* adsorbed Al(CH<sub>3</sub>) on Al/Cu-terminated θ-CuAl<sub>2</sub>(101), in-plane cell area 1.41 nm²: rev-vdW-DF2 (remark: not checked against measurements; at best metastable in rev-vdW-DF2) mean energy of formation per adsorbate from Al(s), CH<sub>4</sub>(g) and H<sub>2</sub>(g) at 11.4 per nm² 0.60 eV
* an adlayer of OH on Ir(100), 1.19 nm² cell: RPBE//rev-vdW-DF2 average formation energy per adsorbed species at 0.8 per square nanometre, relative to H<sub>2</sub>O and H<sub>2</sub> in the gas phase 0.09 eV, average formation energy per adsorbed species at 5.0 per square nanometre, relative to H<sub>2</sub>O and H<sub>2</sub> in the gas phase -0.02 eV, average formation energy per adsorbed species at 6.7 per square nanometre, relative to H<sub>2</sub>O and H<sub>2</sub> in the gas phase -0.03 eV, average formation energy per adsorbed species at 11.8 per square nanometre, relative to H<sub>2</sub>O and H<sub>2</sub> in the gas phase 0.22 eV, average formation energy per adsorbed species at 13.4 per square nanometre, relative to H<sub>2</sub>O and H<sub>2</sub> in the gas phase 0.32 eV, average formation energy per adsorbed species at 14.3 per square nanometre, relative to H<sub>2</sub>O and H<sub>2</sub> in the gas phase 0.46 eV
* F-covered NiAl(100) surface with Al termination (atomic F adlayer), in-plane cell area 1.0 nm²: RPBE//rev-vdW-DF2 (remark: not checked against measurements; the surface itself rearranges) E<sub>f</sub> per adsorbate at 14.1 nm⁻² (average, referenced to F<sub>2</sub>(g)) -4.27 eV
* an adlayer of CN on Al/Cu-terminated η2-CuAl(001) (axes b < c < a), 1.23 nm² cell: optB88-vdW//rev-vdW-DF2 (remark: not checked against measurements; the surface itself rearranges; at best metastable in rev-vdW-DF2; may be far too high, as forms that rebuild the surface were set aside) ΔE<sub>f</sub> per adsorbate at θ = 8.1 nm⁻² (ref. CH<sub>4</sub>(g), NH<sub>3</sub>(g), H<sub>2</sub>(g)) 2.27 eV, ΔE<sub>f</sub> per adsorbate at θ = 10.6 nm⁻² (ref. CH<sub>4</sub>(g), NH<sub>3</sub>(g), H<sub>2</sub>(g)) 2.63 eV
* an adlayer of C2H5 on Al-terminated Ni2Al3(10-11), 1.21 nm² cell: optB88-vdW//rev-vdW-DF2 (remark: not checked against measurements) average formation energy per adsorbed species at 6.6 per square nanometre, relative to CH<sub>4</sub> and H<sub>2</sub> in the gas phase 0.82 eV, average formation energy per adsorbed species at 8.3 per square nanometre, relative to CH<sub>4</sub> and H<sub>2</sub> in the gas phase 1.06 eV
* self-adsorbed atomic Rh on Rh(100), in-plane cell area 1.16 nm²: optB88-vdW//rev-vdW-DF2 (remark: not checked against measurements) average formation energy per adsorbed species at 0.9 per square nanometre, referred to solid rhodium 0.76 eV, average formation energy per adsorbed species at 13.8 per square nanometre, referred to solid rhodium -0.01 eV, average formation energy per adsorbed species at 17.2 per square nanometre, referred to solid rhodium 0.10 eV
* adlayer of MoCp on Si-terminated Mo5Si3(110), in-plane cell area 1.01 nm²: r2SCAN+rVV10//rev-vdW-DF2 (remark: not checked against measurements; at best metastable in rev-vdW-DF2; a forced packing, past saturation; the program warned about an electronic state) mean energy of formation per adsorbate from Mo(s), CH<sub>4</sub>(g) and H<sub>2</sub>(g) at 6.0 per nm² 7.05 eV